[GGA-PBE] Fe-Ir compound Fe9Ir7 (space group Pm-3m, No. 221): density = 14.48 g/cm³, energy above competing phases = 70 meV/atom, cohesive energy = 5.99 eV/atom, states at Fermi level = 0.47 per eV per atom
[optB86b-vdW] Li2TeI6 (space group R-3, No. 148): density = 4.83 g/cm³, energy above competing phases = -30 meV/atom
[r²SCAN] ScPt2Si (space group P63/mmc): density = 11.75 g/cm³, energy above competing phases = 59 meV/atom, cohesive energy = 6.17 eV/atom, states at Fermi level = 0.30 per eV per atom
[r²SCAN] Ti2CP (space group P63/mmc, No. 194): density = 4.57 g/cm³, energy above competing phases = 20 meV/atom, cohesive energy = 6.22 eV/atom, states at Fermi level = 0.61 per eV per atom
[vdW-DF-cx] 2H-NbSe2: density = 6.41 g/cm³, energy above competing phases = 13 meV/atom, states at Fermi level = 0.99 per eV per atom; vs measured: density = 6.3 g/cm³ (2H)
[GGA-PBE] InF (indium fluoride) (space group Fm-3m, No. 225): density = 5.10 g/cm³, energy above competing phases = 157 meV/atom, cohesive energy = 3.26 eV/atom
[r²SCAN] Eu2PtN2 (europium platinum nitride) (space group I4/mmm, No. 139): density = 10.69 g/cm³, energy above competing phases = -82 meV/atom, cohesive energy = 5.00 eV/atom, states at Fermi level = 0.75 per eV per atom
[r²SCAN] PuOCl (space group P4/nmm, No. 129): density = 8.90 g/cm³, energy above competing phases = -114 meV/atom, cohesive energy = 5.59 eV/atom; vs measured: density = 8.81 g/cm³ (tetragonal, PbFCl type)
[r²SCAN] BaTe2O7 (space group C2/c, No. 15): density = 6.30 g/cm³, energy above competing phases = -8 meV/atom, cohesive energy = 4.20 eV/atom
[r2SCAN+rVV10] SrHgCdF6 (space group P-6): density = 7.42 g/cm³, energy above competing phases = 30 meV/atom, cohesive energy = 3.83 eV/atom
[r2SCAN+rVV10] BiAc4O4Br (space group Cmmm): density = 8.58 g/cm³, energy above competing phases = -56 meV/atom, cohesive energy = 6.25 eV/atom
[r2SCAN+rVV10] AgBi2Se3Cl (space group P21/m, No. 11): density = 7.45 g/cm³, energy above competing phases = -4 meV/atom, cohesive energy = 3.07 eV/atom